Relaxed structures from a DFT study of interstitial C near the interface of nitrided SiO2 on the polar faces of 4H-SiC

They can include metastable forms and reference structures, such as a clean host or a free molecule. Learned potentials proposed many of the starting structures, and made any amorphous part.

A periodic cell (C84H3N13O62Si122, net moment 2 μB), relaxed in r2SCAN:
284
Lattice="11.0972 0 0 -0.4268 11.089 0 -0.4669 -0.38 26.8402" pbc="T T T"
C 7.995 0.71 0.537
C 2.036 2.067 0.71
C 3.297 7.295 0.69
C 0.22 7.956 0.683
C 10.14 2.947 0.793
C 6.353 6.523 0.752
N 5.017 1.388 0.913
C 1.227 5.067 0.859
N 8.389 8.791 0.875
N 5.419 9.573 0.855
N 2.461 10.257 0.933
N 10.554 10.977 0.89
N 7.108 3.621 0.962
N 4.206 4.294 0.966
N 9.263 5.833 1.001
Si 7.118 10.012 1.241
Si 9.739 1.142 1.3
Si 6.693 1.916 1.34
Si 5.04 7.86 1.272
Si 2.006 8.558 1.324
Si 10.058 9.295 1.289
Si 4.152 10.766 1.349
Si 1.587 0.331 1.353
Si 3.769 2.598 1.353
Si 0.775 3.341 1.42
Si 8.789 4.146 1.427
Si 5.854 4.786 1.433
Si 2.957 5.522 1.423
Si 8.062 7.084 1.399
Si -0.146 6.258 1.464
C 1.59 0.386 3.24
C 9.696 1.141 3.204
C 6.726 1.872 3.227
C 3.725 2.602 3.249
C 5.009 7.778 3.188
C 2.005 8.503 3.219
C 10.139 9.244 3.202
C 7.149 10.032 3.168
C 4.16 10.742 3.235
C 0.759 3.344 3.287
C 8.845 4.098 3.294
C 5.869 4.836 3.3
C 2.896 5.57 3.29
C -0.108 6.294 3.314
C 7.994 7.064 3.275
Si 6.306 0.152 3.846
Si 3.726 9.011 3.845
Si 8.855 10.494 3.837
Si 3.301 0.88 3.873
Si 0.311 1.615 3.873
Si 8.423 2.363 3.88
Si 5.438 3.097 3.893
Si 2.466 3.836 3.911
Si 10.561 4.569 3.921
Si 7.569 5.336 3.92
Si 4.595 6.07 3.902
Si 1.604 6.79 3.899
Si 9.703 7.546 3.904
Si 6.713 8.305 3.853
Si 0.734 9.745 3.861
C 6.326 0.155 5.729
C 3.729 9.011 5.748
C 8.861 10.487 5.746
C 3.308 0.882 5.764
C 0.312 1.62 5.763
C 8.433 2.363 5.773
C 5.444 3.099 5.786
C 2.46 3.841 5.799
C 10.564 4.576 5.803
C 7.569 5.332 5.803
C 4.591 6.071 5.793
C 1.599 6.79 5.787
C 9.702 7.544 5.795
C 6.708 8.291 5.766
C 0.741 9.742 5.758
Si 4.202 10.749 6.33
Si 1.589 0.383 6.368
Si 9.707 1.119 6.388
Si 6.731 1.87 6.398
Si 3.737 2.604 6.41
Si 0.75 3.34 6.413
Si 8.848 4.093 6.404
Si 5.862 4.831 6.421
Si 2.886 5.571 6.421
Si -0.114 6.309 6.413
Si 7.99 7.057 6.418
Si 5.004 7.793 6.412
Si 2.019 8.511 6.39
Si 10.137 9.265 6.411
Si 7.155 10.009 6.39
C 1.594 0.37 8.246
C 4.247 10.762 8.176
C 9.71 1.112 8.271
C 6.734 1.88 8.29
C 3.736 2.606 8.299
C 0.75 3.334 8.301
C 8.841 4.098 8.279
C 5.852 4.829 8.313
C 2.882 5.576 8.308
C -0.12 6.314 8.294
C 7.988 7.052 8.316
C 4.997 7.789 8.314
C 2.015 8.517 8.285
C 10.138 9.265 8.316
C 7.161 10.004 8.287
Si 2.541 10.268 8.716
Si -0.1 -0.1 8.945
Si 8.002 0.641 8.928
Si 5.028 1.382 8.91
Si 2.04 2.059 8.911
Si 10.102 2.845 8.873
Si 7.144 3.606 8.933
Si 1.169 5.094 8.904
Si 9.274 5.811 8.937
Si 6.273 6.556 8.948
Si 8.431 8.778 8.943
Si 5.455 9.509 8.917
Si 4.145 4.333 8.955
Si 3.283 7.306 8.971
Si 0.309 8.028 8.961
C 2.896 10.372 10.449
C 10.075 2.844 10.728
C 7.967 0.65 10.832
C 5.048 1.434 10.819
C 2.022 2.031 10.791
C 7.142 3.621 10.832
C 1.154 5.093 10.774
C 9.245 5.79 10.843
C 6.256 6.551 10.848
C 8.428 8.771 10.841
C 5.504 9.476 10.833
C 10.896 -0.077 10.859
C 4.132 4.327 10.868
C 3.247 7.296 10.898
C 0.217 7.951 10.878
Si 0.721 3.326 11.186
Si 6.717 1.914 11.448
Si 7.975 7.048 11.448
C 1.912 10.094 11.36
Si 4.34 10.789 11.431
Si 9.655 1.166 11.452
Si 3.696 2.588 11.474
Si 8.852 4.069 11.45
Si 5.853 4.827 11.486
Si 2.834 5.536 11.514
Si -0.163 6.236 11.509
Si 4.975 7.772 11.504
Si 10.108 9.272 11.496
Si 7.164 9.999 11.462
Si 1.383 0.472 11.694
Si 1.852 8.333 11.659
C 0.706 3.314 12.916
C 6.665 1.889 13.32
C 7.981 7.058 13.317
C 4.109 10.705 13.326
C 9.693 1.181 13.361
C 3.668 2.603 13.386
C 8.877 4.05 13.375
C 5.885 4.831 13.403
C 4.953 7.726 13.43
C 10.1 9.308 13.416
C 7.103 10.012 13.353
C 2.807 5.489 13.459
C -0.154 6.237 13.475
C 1.922 8.403 13.511
C 1.513 0.45 13.647
Si 2.19 3.728 13.917
Si -0.405 4.387 13.93
Si 7.64 5.332 13.941
Si 6.239 0.16 13.954
Si 3.306 0.885 14.023
Si 0.304 1.865 14.002
Si 8.377 2.363 13.951
Si 5.402 3.127 14.001
Si 9.658 7.576 13.986
Si 6.685 8.267 13.985
Si 3.656 8.967 13.954
Si 8.79 10.558 13.969
Si 4.537 5.961 14.071
Si 1.538 6.679 14.171
Si 0.687 9.729 14.153
C 0.695 3.345 15.243
H 6.7 8.265 15.466
O 3.639 0.953 15.643
O 8.365 2.195 15.593
O 7.926 5.45 15.559
O 3.474 8.945 15.587
O 8.547 10.741 15.607
N 6.289 0.405 15.698
O 4.549 5.686 15.714
N 9.493 7.762 15.701
N 5.36 3.103 15.764
N 1.614 6.749 15.937
N 0.719 9.402 15.893
Si 7.908 0.751 16.213
Si 5.05 1.462 16.306
H 0.679 3.341 16.332
Si 2.127 8.407 16.332
Si 8.959 6.311 16.462
Si 4.997 4.494 16.748
O 10.319 5.429 16.758
Si 10.454 8.75 16.754
Si 0.579 6.228 17.239
O 6.104 5.161 17.741
O 7.893 0.859 17.791
O 3.893 3.926 17.837
O 8.19 6.778 17.775
O -0.001 7.659 17.784
O 4.901 1.516 17.923
O 2.593 8.383 17.859
O 9.719 9.667 17.866
Si 6.848 6.345 18.551
O 1.14 5.627 18.656
O 5.922 7.666 18.717
O 0.267 0.635 18.829
Si 3.98 2.586 18.759
O 2.502 1.974 18.962
Si 9.989 10.466 19.241
Si 7.602 0.384 19.299
Si 2.456 8.838 19.388
O 6.015 10.332 19.35
O 2.056 10.405 19.375
Si 1.709 0.726 19.568
O 8.991 -0.222 19.818
Si 5.518 8.831 19.77
O 7.416 5.811 19.959
O 3.93 8.779 20.037
O 7.382 1.738 20.149
O 10.125 6.217 20.142
Si 0.666 6.366 20.06
O 1.419 7.824 20.128
O 4.605 2.808 20.224
O -0.394 9.803 20.577
Si 8.788 5.519 20.77
O 8.91 3.89 20.875
O 1.409 0.858 21.17
O 6.22 8.436 21.165
Si 7.898 2.71 21.351
O 1.18 5.631 21.413
Si 5.109 2.619 21.745
Si 0.201 10.672 21.837
O 6.528 3.389 21.913
O 5.422 1.076 22.156
O 8.567 6.136 22.237
O 7.59 10.417 22.166
O 8.632 1.833 22.502
Si 6.599 9.202 22.52
O 3.963 3.128 22.749
O 10.52 0.053 22.78
O 1.256 9.905 22.8
Si 8.962 0.326 23.003
Si 1.286 5.78 23.013
O 5.304 9.813 23.262
O 2.348 6.92 23.441
Si 5.274 0.243 23.538
Si 7.724 6.61 23.508
O 7.33 8.164 23.474
O 1.818 4.377 23.584
O 6.393 5.701 23.666
O -0.106 6.143 23.735
O 3.713 0.228 23.874
Si 3.179 3.663 24.046
Si 2.031 10.357 24.159
O 8.617 0.009 24.57
O 4.591 7.318 24.692
O 6.138 0.88 24.774
O 4.2 4.678 24.784
Si 5.295 5.861 24.83
O 8.629 6.533 24.825
Si 2.993 7.524 24.786
O 2.572 9.058 24.929
O 1.5 0.129 25.127
O 2.657 2.525 25.07
Si 10.123 6.056 25.099
O -0.049 2.162 25.201
O 8.276 2.372 25.341
Si 7.602 0.872 25.508
O 9.99 4.472 25.456
Si 1.426 1.652 25.678
Si 9.74 2.914 25.814
O 2.53 6.701 26.115
O -0.282 7.152 26.115
O 6.137 5.865 26.203
H 0.804 4.695 26.609

A periodic cell (C84H3N13O62Si122, charge -1, net moment 1 μB), relaxed in r2SCAN:
284
Lattice="11.0972 0 0 -0.4268 11.089 0 -0.4669 -0.38 26.8402" pbc="T T T"
C 7.994 0.713 0.538
C 2.039 2.07 0.702
C 6.352 6.523 0.74
C 3.298 7.296 0.682
C 0.22 7.958 0.673
C 10.141 2.951 0.786
C 1.228 5.066 0.848
N 5.416 9.575 0.847
N 5.018 1.391 0.907
N 8.385 8.795 0.868
N 2.461 10.261 0.923
N 10.555 10.982 0.881
N 7.106 3.618 0.958
N 4.207 4.293 0.959
N 9.262 5.832 0.987
Si 7.113 10.014 1.245
Si 9.742 1.147 1.301
Si 6.691 1.915 1.348
Si 5.042 7.859 1.267
Si 2.007 8.561 1.319
Si 10.057 9.299 1.283
Si 4.151 10.771 1.347
Si 1.588 0.335 1.352
Si 3.771 2.599 1.357
Si 0.777 3.342 1.418
Si 8.787 4.146 1.424
Si 5.854 4.786 1.431
Si 2.957 5.522 1.418
Si 8.06 7.084 1.391
Si -0.146 6.258 1.453
C 1.59 0.39 3.234
C 9.697 1.146 3.198
C 6.723 1.868 3.234
C 5.014 7.777 3.175
C 2.01 8.506 3.209
C 10.137 9.248 3.188
C 7.14 10.037 3.167
C 4.157 10.749 3.226
C 3.725 2.6 3.251
C 0.76 3.341 3.28
C 8.842 4.097 3.286
C 5.869 4.836 3.294
C 2.897 5.569 3.279
C -0.106 6.293 3.296
C 7.993 7.063 3.26
Si 6.717 8.305 3.85
Si 3.739 9.018 3.833
Si 8.847 10.5 3.829
Si 6.291 0.15 3.868
Si 3.299 0.877 3.885
Si 0.313 1.614 3.882
Si 8.421 2.362 3.886
Si 5.438 3.098 3.898
Si 2.465 3.837 3.911
Si 10.56 4.565 3.911
Si 7.57 5.337 3.919
Si 4.596 6.071 3.9
Si 1.605 6.792 3.89
Si 9.702 7.545 3.888
Si 0.734 9.75 3.855
C 3.76 9.02 5.715
C 0.74 9.745 5.741
C 8.844 10.496 5.722
C 6.293 0.15 5.764
C 3.301 0.879 5.779
C 0.313 1.615 5.773
C 8.427 2.358 5.777
C 5.443 3.1 5.785
C 2.458 3.842 5.793
C 10.56 4.568 5.78
C 7.571 5.33 5.798
C 4.592 6.072 5.787
C 1.603 6.798 5.768
C 9.7 7.541 5.763
C 6.718 8.289 5.756
Si 2.066 8.534 6.345
Si 1.59 0.371 6.399
Si 9.704 1.113 6.398
Si 6.722 1.867 6.412
Si 3.736 2.606 6.412
Si 0.745 3.345 6.416
Si 8.849 4.089 6.408
Si 5.863 4.832 6.422
Si 2.881 5.575 6.417
Si -0.119 6.303 6.383
Si 8.001 7.057 6.417
Si 5.018 7.796 6.406
Si 10.116 9.27 6.373
Si 7.145 10.009 6.396
Si 4.163 10.738 6.399
C -0.129 6.32 8.24
C 2.118 8.55 8.177
C 10.11 9.26 8.238
C 1.588 0.367 8.283
C 9.709 1.097 8.281
C 6.722 1.871 8.3
C 3.737 2.61 8.291
C 0.743 3.356 8.299
C 8.842 4.091 8.28
C 5.855 4.827 8.31
C 2.878 5.574 8.3
C 8 7.046 8.314
C 5.024 7.786 8.297
C 7.142 10.005 8.289
C 4.165 10.745 8.293
Si 0.404 8.076 8.749
Si 8.001 0.633 8.934
Si 5.012 1.376 8.933
Si 2.031 2.086 8.894
Si 10.105 2.833 8.876
Si 7.142 3.598 8.935
Si 4.145 4.337 8.95
Si 1.153 5.141 8.918
Si 9.295 5.812 8.937
Si 6.293 6.554 8.943
Si 3.306 7.298 8.936
Si 8.429 8.779 8.932
Si 5.436 9.508 8.939
Si 2.449 10.239 8.933
Si -0.529 10.936 8.954
C 0.739 8.215 10.421
C 10.086 2.823 10.732
C 7.986 0.642 10.841
C 5.01 1.393 10.831
C 2.034 2.066 10.76
C 7.122 3.585 10.832
C 1.144 5.119 10.795
C 9.23 5.732 10.845
C 6.308 6.536 10.841
C 8.334 8.802 10.832
C 5.409 9.502 10.847
C -0.126 -0.135 10.879
C 4.139 4.333 10.86
C 3.391 7.26 10.852
C 2.511 10.299 10.852
Si 0.73 3.332 11.184
Si 6.698 1.879 11.448
Si 8.835 4.026 11.447
Si 8.006 7.042 11.44
C -0.213 7.844 11.399
Si 2.155 8.544 11.409
Si 1.596 0.366 11.497
Si 9.706 1.137 11.465
Si 3.7 2.603 11.46
Si 5.863 4.824 11.478
Si 2.846 5.564 11.492
Si 5.044 7.75 11.492
Si 7.086 10.019 11.466
Si 4.173 10.768 11.465
Si 9.948 9.327 11.63
Si -0.223 6.102 11.681
C 0.715 3.317 12.917
C 6.668 1.883 13.325
C 8.003 7.062 13.316
C 1.95 8.474 13.331
C 9.706 1.174 13.378
C 3.68 2.606 13.374
C 8.884 4.035 13.378
C 5.899 4.835 13.402
C 2.823 5.499 13.442
C 4.975 7.727 13.419
C 7.091 10.022 13.372
C 4.13 10.717 13.362
C 1.588 0.4 13.491
C 10.045 9.363 13.531
C -0.167 6.155 13.611
Si 0.357 1.807 13.922
Si 8.382 2.362 13.948
Si 2.206 3.722 13.908
Si 7.662 5.33 13.938
Si 3.672 8.979 13.915
Si 6.233 0.164 13.969
Si 3.319 0.883 14.006
Si 5.408 3.131 13.993
Si -0.392 4.321 14.006
Si 9.668 7.58 14.008
Si 6.697 8.269 13.986
Si 8.764 10.582 14.036
Si 4.55 5.972 14.057
Si 1.555 6.715 14.093
Si 0.703 9.738 14.071
C 0.743 3.223 15.244
H 6.716 8.25 15.469
O 3.487 8.935 15.544
O 3.596 0.976 15.642
O 8.338 2.231 15.596
O 7.954 5.451 15.561
N 6.256 0.431 15.718
O 4.558 5.707 15.709
N 9.494 7.77 15.725
O 8.484 10.78 15.664
N 5.338 3.117 15.762
N 0.748 9.418 15.832
N 1.648 6.794 15.886
Si 7.861 0.806 16.235
Si 5.008 1.481 16.302
H 0.747 3.172 16.333
Si 2.144 8.437 16.302
Si 8.989 6.308 16.464
Si 4.993 4.513 16.737
Si -0.609 8.771 16.717
O 10.362 5.436 16.752
Si 0.621 6.258 17.192
O 6.106 5.171 17.737
O 7.852 0.941 17.815
O 3.893 3.958 17.844
O 8.225 6.748 17.792
O 0.048 7.687 17.753
O 2.613 8.45 17.833
O 9.78 9.697 17.844
O 4.863 1.532 17.922
Si 6.865 6.343 18.544
O 1.177 5.661 18.623
O 5.955 7.678 18.712
O 0.279 0.672 18.849
Si 3.981 2.62 18.766
O 2.501 2.025 19.015
Si 10.009 10.486 19.225
Si 7.605 0.405 19.304
Si 2.47 8.871 19.368
O 6.021 10.349 19.352
O 2.075 10.441 19.395
Si 1.718 0.759 19.593
O 8.997 -0.226 19.784
Si 5.533 8.842 19.758
O 7.42 5.805 19.962
Si 0.685 6.39 20.024
O 3.944 8.787 20.019
O 10.142 6.222 20.119
O 1.432 7.853 20.103
O 7.401 1.738 20.191
O 4.643 2.839 20.218
O -0.388 9.82 20.57
Si 8.804 5.533 20.759
O 8.927 3.905 20.893
O 1.407 0.873 21.195
O 6.229 8.45 21.159
Si 7.92 2.723 21.376
O 1.194 5.662 21.387
Si 5.128 2.631 21.742
Si 0.204 10.674 21.839
O 6.547 3.395 21.941
O 5.428 1.084 22.15
O 8.583 6.171 22.219
O 7.592 10.442 22.159
O 8.665 1.848 22.524
Si 6.607 9.219 22.512
O 3.97 3.13 22.737
O 10.523 0.036 22.791
O 1.263 9.902 22.797
Si 8.969 0.333 23.014
Si 1.293 5.796 22.99
O 5.31 9.823 23.254
O 2.35 6.935 23.431
Si 5.279 0.253 23.532
Si 7.735 6.63 23.494
O 7.345 8.185 23.466
O 1.828 4.388 23.55
O 6.402 5.723 23.649
O -0.1 6.143 23.719
O 3.717 0.234 23.863
Si 3.182 3.672 24.029
Si 2.037 10.363 24.153
O 8.613 0.007 24.575
O 4.595 7.327 24.674
O 6.141 0.887 24.769
O 4.207 4.688 24.76
Si 5.302 5.871 24.815
O 8.638 6.541 24.81
Si 2.998 7.531 24.779
O 2.581 9.066 24.924
O 1.505 0.138 25.114
O 2.652 2.539 25.053
Si 10.131 6.059 25.087
O -0.048 2.165 25.194
O 8.278 2.373 25.337
O 9.99 4.473 25.437
Si 7.6 0.876 25.516
Si 1.428 1.66 25.674
Si 9.742 2.918 25.812
O 2.539 6.702 26.103
O -0.275 7.154 26.1
O 6.138 5.867 26.189
H 0.809 4.689 26.598

A periodic cell (C84H3N13O62Si122, charge -1, net moment 1 μB), relaxed in r2SCAN:
284
Lattice="11.0972 0 0 -0.4268 11.089 0 -0.4669 -0.38 26.8402" pbc="T T T"
C 7.977 0.702 0.531
C 2.018 2.061 0.7
C 6.334 6.516 0.746
C 3.28 7.287 0.679
C 0.201 7.95 0.672
C 10.121 2.941 0.785
C 1.208 5.06 0.841
N 5.401 9.563 0.845
N 5 1.379 0.901
N 4.191 4.284 0.949
N 8.366 8.782 0.867
N 2.442 10.251 0.918
N 10.533 10.971 0.878
N 7.088 3.61 0.955
N 9.239 5.823 0.986
Si 7.098 10.003 1.241
Si 1.568 0.325 1.343
Si 9.719 1.134 1.297
Si 6.673 1.906 1.339
Si 3.754 2.59 1.347
Si 5.023 7.851 1.267
Si 1.987 8.55 1.314
Si 10.036 9.288 1.282
Si 4.134 10.758 1.341
Si 0.757 3.337 1.412
Si 8.768 4.137 1.424
Si 5.836 4.777 1.428
Si 2.941 5.511 1.407
Si -0.17 6.249 1.448
Si 8.041 7.075 1.398
C 1.569 0.381 3.223
C 9.672 1.133 3.194
C 6.704 1.86 3.225
C 3.709 2.593 3.237
C 4.992 7.768 3.177
C 1.985 8.491 3.201
C 10.114 9.237 3.188
C 7.126 10.025 3.166
C 4.14 10.734 3.22
C 0.74 3.339 3.272
C 8.823 4.088 3.289
C 5.85 4.827 3.293
C 2.882 5.555 3.267
C -0.134 6.283 3.291
C 7.975 7.056 3.27
Si 3.71 9.002 3.832
Si 0.71 9.737 3.842
Si 8.832 10.486 3.839
Si 6.28 0.142 3.853
Si 3.283 0.871 3.863
Si 0.286 1.612 3.859
Si 8.4 2.353 3.884
Si 5.42 3.088 3.894
Si 2.449 3.825 3.902
Si 10.539 4.561 3.915
Si 7.55 5.328 3.921
Si 4.576 6.062 3.897
Si 1.581 6.765 3.866
Si 9.685 7.538 3.899
Si 6.694 8.297 3.854
C 6.293 0.143 5.74
C 3.288 0.875 5.746
C 0.279 1.621 5.735
C 1.573 6.746 5.728
C 3.712 8.999 5.722
C 0.718 9.734 5.724
C 8.834 10.479 5.748
C 8.406 2.351 5.778
C 5.427 3.092 5.784
C 2.444 3.825 5.786
C 10.539 4.567 5.792
C 7.552 5.326 5.8
C 4.573 6.063 5.786
C 9.686 7.538 5.786
C 6.69 8.283 5.763
Si 1.559 0.389 6.328
Si 1.992 8.461 6.309
Si 4.163 10.735 6.343
Si 9.687 1.11 6.395
Si 6.704 1.858 6.414
Si 3.722 2.592 6.41
Si 0.728 3.334 6.404
Si 8.828 4.083 6.409
Si 5.845 4.825 6.425
Si 2.867 5.556 6.41
Si -0.131 6.299 6.406
Si 7.976 7.053 6.422
Si 4.985 7.789 6.415
Si 10.122 9.261 6.41
Si 7.126 10 6.407
C 1.984 8.431 8.129
C 1.562 0.4 8.177
C 4.172 10.745 8.209
C 9.696 1.103 8.279
C 6.703 1.861 8.307
C 3.729 2.598 8.295
C 0.733 3.334 8.286
C 8.823 4.09 8.281
C 5.842 4.826 8.314
C 2.872 5.559 8.292
C -0.135 6.309 8.286
C 7.979 7.053 8.314
C 4.982 7.79 8.312
C 10.128 9.269 8.311
C 7.119 9.999 8.307
Si 2.421 10.196 8.592
Si 7.99 0.632 8.943
Si 4.989 1.352 8.941
Si 2.03 2.066 8.892
Si 10.094 2.839 8.875
Si 7.126 3.594 8.942
Si 1.159 5.094 8.9
Si 9.268 5.81 8.938
Si -0.083 -0.101 8.95
Si 4.135 4.326 8.957
Si 6.264 6.559 8.952
Si 3.262 7.3 8.953
Si 0.32 8.034 8.952
Si 8.415 8.784 8.951
Si 5.392 9.514 8.959
C 2.284 9.78 10.242
C 10.085 2.843 10.727
C 7.995 0.641 10.846
C 2.033 2.076 10.766
C 7.136 3.604 10.84
C 1.158 5.108 10.768
C 9.264 5.803 10.841
C 6.272 6.56 10.849
C 8.414 8.796 10.85
C -0.075 -0.08 10.878
C 5.006 1.368 10.852
C 4.143 4.319 10.87
C 3.278 7.248 10.886
C 0.26 8.002 10.891
C 5.384 9.517 10.882
Si 0.729 3.342 11.179
Si 8.862 4.072 11.446
Si 7.99 7.059 11.447
Si 9.718 1.15 11.457
Si 6.708 1.881 11.462
Si 3.702 2.589 11.483
Si 5.858 4.832 11.485
Si 2.844 5.537 11.511
Si -0.13 6.281 11.51
Si 4.964 7.763 11.509
Si 1.983 8.506 11.524
Si 10.138 9.286 11.501
Si 7.114 10.011 11.48
C 2.446 10.377 11.515
Si 1.559 0.491 11.71
Si 4.193 10.79 11.653
C 0.729 3.321 12.912
C 6.692 1.89 13.346
C 8.001 7.067 13.318
C 9.725 1.185 13.362
C 3.688 2.606 13.41
C 8.898 4.062 13.369
C 5.901 4.839 13.404
C 4.969 7.729 13.435
C 10.126 9.318 13.422
C 7.127 10.02 13.381
C 2.822 5.494 13.456
C -0.134 6.25 13.469
C 1.959 8.426 13.474
C 4.197 10.729 13.532
C 1.556 0.463 13.685
Si 8.413 2.375 13.946
Si 2.209 3.741 13.92
Si -0.38 4.4 13.918
Si 7.657 5.34 13.935
Si 6.297 0.172 14.042
Si 0.337 1.869 14
Si 5.426 3.136 14.01
Si 9.682 7.587 13.978
Si 6.699 8.27 13.99
Si 3.678 8.972 13.991
Si 8.825 10.564 13.975
Si 3.343 0.9 14.111
Si 4.548 5.972 14.064
Si 1.56 6.708 14.14
Si 0.731 9.73 14.137
C 0.709 3.357 15.239
H 6.713 8.255 15.473
O 8.432 2.23 15.595
O 7.933 5.457 15.558
O 3.508 8.886 15.628
O 8.598 10.767 15.619
O 3.672 1.013 15.738
O 4.558 5.701 15.714
N 9.512 7.765 15.7
N 6.366 0.449 15.78
N 5.404 3.13 15.778
N 1.616 6.734 15.929
N 0.748 9.393 15.895
Si 7.989 0.796 16.242
H 0.69 3.355 16.328
Si 2.138 8.379 16.332
Si 5.111 1.5 16.352
Si 8.972 6.316 16.453
Si 5.007 4.515 16.744
Si -0.617 8.748 16.747
O 10.32 5.423 16.765
Si 0.586 6.221 17.227
O 8.011 0.911 17.825
O 3.9 3.947 17.837
O 6.108 5.178 17.75
O 8.208 6.783 17.773
O 0.007 7.651 17.788
O 2.591 8.356 17.87
O 9.744 9.667 17.869
O 4.978 1.571 17.974
Si 6.863 6.36 18.541
O 1.143 5.623 18.655
O 5.946 7.688 18.701
O 0.291 0.64 18.835
Si 4.009 2.619 18.773
O 2.543 1.972 18.98
Si 10.014 10.465 19.238
Si 7.65 0.403 19.304
O 6.055 10.355 19.327
Si 2.475 8.834 19.386
O 2.075 10.402 19.379
Si 1.736 0.727 19.57
Si 5.545 8.856 19.747
O 9.023 -0.226 19.846
O 7.422 5.824 19.956
O 3.959 8.8 20.025
O 10.132 6.235 20.148
Si 0.676 6.372 20.05
O 1.447 7.821 20.145
O 7.407 1.743 20.174
O 4.616 2.874 20.243
O -0.368 9.795 20.572
Si 8.793 5.538 20.767
O 8.918 3.91 20.892
O 6.249 8.458 21.142
O 1.426 0.855 21.174
Si 7.918 2.72 21.37
O 1.179 5.625 21.406
Si 5.12 2.637 21.754
Si 0.214 10.667 21.831
O 6.547 3.387 21.944
O 5.411 1.083 22.141
O 8.559 6.164 22.23
O 7.58 10.443 22.182
O 8.665 1.846 22.517
Si 6.596 9.215 22.509
O 10.528 0.039 22.774
O 3.974 3.132 22.766
O 1.265 9.898 22.798
Si 8.976 0.334 23.012
Si 1.279 5.782 23.003
O 5.281 9.812 23.229
O 2.333 6.929 23.434
Si 5.266 0.244 23.519
Si 7.711 6.624 23.501
O 7.314 8.178 23.474
O 1.817 4.382 23.578
O 6.382 5.712 23.657
O -0.118 6.135 23.724
O 3.709 0.236 23.871
Si 3.174 3.668 24.051
Si 2.031 10.361 24.156
O 8.634 0.014 24.58
O 4.58 7.322 24.68
O 6.143 0.865 24.753
O 4.192 4.685 24.789
Si 5.287 5.867 24.826
O 8.618 6.539 24.815
Si 2.983 7.527 24.779
O 2.573 9.064 24.927
O 1.49 0.132 25.113
O 2.641 2.529 25.067
Si 10.11 6.052 25.088
O -0.065 2.161 25.192
O 8.256 2.37 25.337
O 9.967 4.468 25.439
Si 7.595 0.865 25.508
Si 1.41 1.653 25.673
Si 9.722 2.912 25.81
O 2.518 6.699 26.1
O -0.295 7.148 26.101
O 6.13 5.871 26.195
H 0.786 4.687 26.591
